Simulation summary

DFT (PBEsol) run on RhAuZn2 (P4/mmm) finished: electrical resistivity at 300 K = 7 uOhm cm
HSE06, on the structure from r2SCAN run on ordered In0.5Ga0.5F2 (Cmcm, orthorhombic) finished: ε∞ (HSE06) = 2.88